DFT results

At the a collision-limit estimate on ωB97M-V//PBE0-D3(BJ) level, the gas-phase reaction Ti(NMe2)2 → Ti(NMe2) + NMe2 (remark: not checked against measurements; unsure, as CCSD(T) disagrees) shows a log10 of an upper bound on the high-pressure rate constant in s⁻¹ (200 °C) of -17.9, a log10 of an upper bound on the high-pressure rate constant in s⁻¹ (300 °C) of -11.4 and a log10 of an upper bound on the high-pressure rate constant in s⁻¹ (400 °C) of -6.8.
According to a collision-limit estimate on ωB97M-V//PBE0-D3(BJ), the gas-phase reaction SnH2F2 → SnHF2 + H (remark: not checked against measurements) has a log10 of an upper bound on the high-pressure rate constant in s⁻¹ (200 °C) of -16.6, a log10 of an upper bound on the high-pressure rate constant in s⁻¹ (300 °C) of -10.8 and a log10 of an upper bound on the high-pressure rate constant in s⁻¹ (400 °C) of -6.6.
According to a collision-limit estimate on ωB97M-V//PBE0-D3(BJ), the gas-phase reaction InF3(NCMe) → InF3 + MeCN (NCMe: acetonitrile) (remark: not checked against measurements) has a log10 of an upper bound on the high-pressure rate constant in s⁻¹ (200 °C) of 4.9, a log10 of an upper bound on the high-pressure rate constant in s⁻¹ (300 °C) of 7.0 and a log10 of an upper bound on the high-pressure rate constant in s⁻¹ (400 °C) of 8.4.
According to a collision-limit estimate on r2SCAN-D4//PBE0-D3(BJ), the gas-phase reaction SeCl → Se + Cl (remark: not checked against measurements) has a log10 of an upper bound on the high-pressure rate constant in s⁻¹ (200 °C) of -15.5, a log10 of an upper bound on the high-pressure rate constant in s⁻¹ (300 °C) of -10.2 and a log10 of an upper bound on the high-pressure rate constant in s⁻¹ (400 °C) of -6.5.
At the a collision-limit estimate on CCSD(T)//PBE0-D3(BJ) level, the gas-phase reaction BMe2Br → BMeBr + Me (remark: not checked against measurements) shows a log10 of an upper bound on the high-pressure rate constant in s⁻¹ (200 °C) of -29.1, a log10 of an upper bound on the high-pressure rate constant in s⁻¹ (300 °C) of -20.8 and a log10 of an upper bound on the high-pressure rate constant in s⁻¹ (400 °C) of -14.9.
According to a collision-limit estimate on ωB97M-V//PBE0-D3(BJ), the gas-phase reaction MoCl4(NCMe)2 → MoCl4(NCMe) + MeCN (NCMe: acetonitrile) (remark: not checked against measurements; at the collision or kT/h limit) has a log10 of an upper bound on the high-pressure rate constant in s⁻¹ (300 °C) of 13.1.
According to a collision-limit estimate on ωB97M(2)//PBE0-D3(BJ), the gas-phase reaction TaCl2(NH2)3 → TaCl(NH2)3 + Cl (remark: not checked against measurements) has a log10 of an upper bound on the high-pressure rate constant in s⁻¹ (200 °C) of -28.2, a log10 of an upper bound on the high-pressure rate constant in s⁻¹ (300 °C) of -20.2 and a log10 of an upper bound on the high-pressure rate constant in s⁻¹ (400 °C) of -14.6.
According to a collision-limit estimate on r2SCAN-D4//PBE0-D3(BJ), the gas-phase reaction SiH2(NHMe2) → SiH2 + HNMe2 (remark: not checked against measurements) has a log10 of an upper bound on the high-pressure rate constant in s⁻¹ (200 °C) of 1.3, a log10 of an upper bound on the high-pressure rate constant in s⁻¹ (300 °C) of 4.2 and a log10 of an upper bound on the high-pressure rate constant in s⁻¹ (400 °C) of 6.2.
According to a collision-limit estimate on ωB97M(2)//PBE0-D3(BJ), the gas-phase reaction CoCp(CO)(OH2) → CoCp(CO) + H2O (remark: not checked against measurements; a ground state's spin is unsure; at the collision or kT/h limit) has a log10 of an upper bound on the high-pressure rate constant in s⁻¹ (200 °C) of 13.0.
According to a collision-limit estimate on r2SCAN-D4//PBE0-D3(BJ), the gas-phase reaction Pt(mmp)2 → Pt(mmp) + mmp (mmp: 1-methoxy-2-methyl-2-propoxo) (remark: not checked against measurements) has a log10 of an upper bound on the high-pressure rate constant in s⁻¹ (200 °C) of -20.1, a log10 of an upper bound on the high-pressure rate constant in s⁻¹ (300 °C) of -12.7 and a log10 of an upper bound on the high-pressure rate constant in s⁻¹ (400 °C) of -7.4.
At the a collision-limit estimate on ωB97M-V//PBE0-D3(BJ) level, the gas-phase reaction GaEt2 → GaEt + Et (remark: not checked against measurements) shows a log10 of an upper bound on the high-pressure rate constant in s⁻¹ (200 °C) of 6.1, a log10 of an upper bound on the high-pressure rate constant in s⁻¹ (300 °C) of 8.4 and a log10 of an upper bound on the high-pressure rate constant in s⁻¹ (400 °C) of 10.1.
At the a collision-limit estimate on CCSD(T)//PBE0-D3(BJ) level, the gas-phase reaction SbMe2(SMe) → SbMe2 + SMe (remark: not checked against measurements) shows a log10 of an upper bound on the high-pressure rate constant in s⁻¹ (200 °C) of -9.3, a log10 of an upper bound on the high-pressure rate constant in s⁻¹ (300 °C) of -4.6 and a log10 of an upper bound on the high-pressure rate constant in s⁻¹ (400 °C) of -1.2.
At the a collision-limit estimate on r2SCAN-D4//PBE0-D3(BJ) level, the gas-phase reaction GeCl3(OSiH3) → GeCl3 + OSiH3 (remark: not checked against measurements) shows a log10 of an upper bound on the high-pressure rate constant in s⁻¹ (200 °C) of -25.0, a log10 of an upper bound on the high-pressure rate constant in s⁻¹ (300 °C) of -17.4 and a log10 of an upper bound on the high-pressure rate constant in s⁻¹ (400 °C) of -12.1.
At the a collision-limit estimate on ωB97M-V//PBE0-D3(BJ) level, the gas-phase reaction [In(SH)3]2 → 2 In(SH)3 (remark: not checked against measurements) shows a log10 of an upper bound on the high-pressure rate constant in s⁻¹ (200 °C) of 5.6, a log10 of an upper bound on the high-pressure rate constant in s⁻¹ (300 °C) of 7.9 and a log10 of an upper bound on the high-pressure rate constant in s⁻¹ (400 °C) of 9.5.
According to a collision-limit estimate on ωB97M(2)//PBE0-D3(BJ), the gas-phase reaction AuMe(C2Me2) → AuMe + butyne (C2Me2: 2-butyne, butyne: 2-butyne) (remark: not checked against measurements) has a log10 of an upper bound on the high-pressure rate constant in s⁻¹ (200 °C) of 3.1, a log10 of an upper bound on the high-pressure rate constant in s⁻¹ (300 °C) of 5.5 and a log10 of an upper bound on the high-pressure rate constant in s⁻¹ (400 °C) of 7.1.
According to a collision-limit estimate on r2SCAN-D4//PBE0-D3(BJ), the gas-phase reaction AuCl(N2) → AuCl + N2 (remark: not checked against measurements) has a log10 of an upper bound on the high-pressure rate constant in s⁻¹ (200 °C) of 2.2, a log10 of an upper bound on the high-pressure rate constant in s⁻¹ (300 °C) of 4.8 and a log10 of an upper bound on the high-pressure rate constant in s⁻¹ (400 °C) of 6.6.
At the a collision-limit estimate on ωB97M-V//PBE0-D3(BJ) level, the gas-phase reaction AlEt3(NMe3) → AlEt3 + NMe3 (remark: not checked against measurements) shows a log10 of an upper bound on the high-pressure rate constant in s⁻¹ (200 °C) of 6.6, a log10 of an upper bound on the high-pressure rate constant in s⁻¹ (300 °C) of 8.8 and a log10 of an upper bound on the high-pressure rate constant in s⁻¹ (400 °C) of 10.2.
According to a collision-limit estimate on ωB97M-V//PBE0-D3(BJ), the gas-phase reaction [CuEt]2 → 2 CuEt (remark: not checked against measurements; unsure, as CCSD(T) disagrees; the dimer is a loose pair) has a log10 of an upper bound on the high-pressure rate constant in s⁻¹ (200 °C) of 6.7, a log10 of an upper bound on the high-pressure rate constant in s⁻¹ (300 °C) of 8.9 and a log10 of an upper bound on the high-pressure rate constant in s⁻¹ (400 °C) of 10.3.
According to a collision-limit estimate on CCSD(T)//PBE0-D3(BJ), the gas-phase reaction MoCp(CO)2(NO) → MoCp(CO)2 + NO (remark: not checked against measurements; a ground state's spin is unsure) has a log10 of an upper bound on the high-pressure rate constant in s⁻¹ (200 °C) of -19.6, a log10 of an upper bound on the high-pressure rate constant in s⁻¹ (300 °C) of -12.9 and a log10 of an upper bound on the high-pressure rate constant in s⁻¹ (400 °C) of -8.1.
According to a collision-limit estimate on r2SCAN-D4//PBE0-D3(BJ), the gas-phase reaction MoO2F2 → MoOF2 + O (remark: not checked against measurements) has a log10 of an upper bound on the high-pressure rate constant in s⁻¹ (200 °C) of -53.6, a log10 of an upper bound on the high-pressure rate constant in s⁻¹ (300 °C) of -41.0 and a log10 of an upper bound on the high-pressure rate constant in s⁻¹ (400 °C) of -32.2.
According to a collision-limit estimate on ωB97M-V//PBE0-D3(BJ), the gas-phase reaction SnH3(NMe2) → SnH2(NMe2) + H (remark: not checked against measurements) has a log10 of an upper bound on the high-pressure rate constant in s⁻¹ (200 °C) of -16.1, a log10 of an upper bound on the high-pressure rate constant in s⁻¹ (300 °C) of -10.4 and a log10 of an upper bound on the high-pressure rate constant in s⁻¹ (400 °C) of -6.3.
At the a collision-limit estimate on ωB97M-V//PBE0-D3(BJ) level, the gas-phase reaction SbMe2(NH2) → SbMe2 + NH2 (remark: not checked against measurements) shows a log10 of an upper bound on the high-pressure rate constant in s⁻¹ (200 °C) of -12.6, a log10 of an upper bound on the high-pressure rate constant in s⁻¹ (300 °C) of -7.3 and a log10 of an upper bound on the high-pressure rate constant in s⁻¹ (400 °C) of -3.7.
According to a collision-limit estimate on PBE0-D3(BJ), the gas-phase reaction AlMe2(dmp) → AlMe2 + dmp (dmp: 3-dimethylaminopropyl) (remark: not checked against measurements) has a log10 of an upper bound on the high-pressure rate constant in s⁻¹ (200 °C) of -24.0, a log10 of an upper bound on the high-pressure rate constant in s⁻¹ (300 °C) of -16.2 and a log10 of an upper bound on the high-pressure rate constant in s⁻¹ (400 °C) of -10.7.
According to a collision-limit estimate on PBE0-D3(BJ), the gas-phase reaction ZnCl(NHtBu) → ZnCl + NHtBu (remark: not checked against measurements) has a log10 of an upper bound on the high-pressure rate constant in s⁻¹ (200 °C) of -14.9, a log10 of an upper bound on the high-pressure rate constant in s⁻¹ (300 °C) of -9.0 and a log10 of an upper bound on the high-pressure rate constant in s⁻¹ (400 °C) of -4.9.
According to a collision-limit estimate on ωB97M-V//PBE0-D3(BJ), the gas-phase reaction SbBr → Sb + Br (remark: not checked against measurements) has a log10 of an upper bound on the high-pressure rate constant in s⁻¹ (200 °C) of -12.9, a log10 of an upper bound on the high-pressure rate constant in s⁻¹ (300 °C) of -8.1 and a log10 of an upper bound on the high-pressure rate constant in s⁻¹ (400 °C) of -4.8.
According to a collision-limit estimate on ωB97M(2)//PBE0-D3(BJ), the gas-phase reaction WBr3 → WBr2 + Br (remark: not checked against measurements; a ground state's spin is unsure) has a log10 of an upper bound on the high-pressure rate constant in s⁻¹ (200 °C) of -23.6, a log10 of an upper bound on the high-pressure rate constant in s⁻¹ (300 °C) of -16.5 and a log10 of an upper bound on the high-pressure rate constant in s⁻¹ (400 °C) of -11.5.
At the a collision-limit estimate on PBE0-D3(BJ) level, the gas-phase reaction InH2Cl → InH2 + Cl (remark: not checked against measurements) shows a log10 of an upper bound on the high-pressure rate constant in s⁻¹ (200 °C) of -28.6, a log10 of an upper bound on the high-pressure rate constant in s⁻¹ (300 °C) of -20.8 and a log10 of an upper bound on the high-pressure rate constant in s⁻¹ (400 °C) of -15.3.
At the a collision-limit estimate on ωB97M-V//PBE0-D3(BJ) level, the gas-phase reaction Ru(C6H6)(chd) → Ru(C6H6) + chd (chd: 1,3-cyclohexadiene) (remark: not checked against measurements; unsure, as CCSD(T) disagrees) shows a log10 of an upper bound on the high-pressure rate constant in s⁻¹ (200 °C) of -16.3, a log10 of an upper bound on the high-pressure rate constant in s⁻¹ (300 °C) of -9.9 and a log10 of an upper bound on the high-pressure rate constant in s⁻¹ (400 °C) of -5.5.
According to a collision-limit estimate on CCSD(T)//PBE0-D3(BJ), the gas-phase reaction ScPh3 → ScPh2 + Ph (remark: not checked against measurements) has a log10 of an upper bound on the high-pressure rate constant in s⁻¹ (200 °C) of -20.1, a log10 of an upper bound on the high-pressure rate constant in s⁻¹ (300 °C) of -13.1 and a log10 of an upper bound on the high-pressure rate constant in s⁻¹ (400 °C) of -8.2.
At the a collision-limit estimate on PBE0-D3(BJ) level, the gas-phase reaction GeH2(NMe2)2 → GeH(NMe2)2 + H (remark: not checked against measurements) shows a log10 of an upper bound on the high-pressure rate constant in s⁻¹ (200 °C) of -18.2, a log10 of an upper bound on the high-pressure rate constant in s⁻¹ (300 °C) of -12.0 and a log10 of an upper bound on the high-pressure rate constant in s⁻¹ (400 °C) of -7.6.
At the a collision-limit estimate on PBE0-D3(BJ) level, the gas-phase reaction AsCl → As + Cl (remark: not checked against measurements) shows a log10 of an upper bound on the high-pressure rate constant in s⁻¹ (200 °C) of -20.1, a log10 of an upper bound on the high-pressure rate constant in s⁻¹ (300 °C) of -14.1 and a log10 of an upper bound on the high-pressure rate constant in s⁻¹ (400 °C) of -9.8.
At the a collision-limit estimate on ωB97M(2)//PBE0-D3(BJ) level, the gas-phase reaction GeF2Cl2 → GeF2Cl + Cl (remark: not checked against measurements) shows a log10 of an upper bound on the high-pressure rate constant in s⁻¹ (200 °C) of -25.3, a log10 of an upper bound on the high-pressure rate constant in s⁻¹ (300 °C) of -17.8 and a log10 of an upper bound on the high-pressure rate constant in s⁻¹ (400 °C) of -12.6.